DFT results

When a near-interface V_In at the cation-terminated In0.5Ga0.5As(001)/Al2O3 interface (9.3 Å into the In0.5Ga0.5As from interface 2, the lower cation-terminated (001) face of In0.5Ga0.5As against Al2O3, at a site bonded to 4 As) is calculated with HISS (remark: one site in one model; the defect moves or rebonds away from this site; the same calculation in HSE06 missed its lab check), the transition level above valence band of In0.5Ga0.5As (+3/+1) is 0.30 eV and the transition level above valence band of In0.5Ga0.5As (+1/-2) is 0.56 eV.